DFT results

| Crystal | Symmetry | System | Functional | Remark | Substitutional energy [eV] |
|---|---|---|---|---|---|
| Ti4C2GeSn | P-6m2 | Mg substituting for Sn, 1 in 4 | optB86b-vdW | doubtful: it includes the strain energy of another functional's geometry | 0.50 |
| PdCuAl2 | Fm-3m | Au substituting for Pd, 1 in 8 | r²SCAN | - | 1.38 |
| UReB4 | Cmmm | Nb on the U site, 1 in 4 | LDA+SOC | doubtful: it includes the strain energy of another functional's geometry | 1.50 |
| MgLaNO | Pmc2_1 | Al on the Mg site, 1 in 8 | PBEsol | - | -0.38 |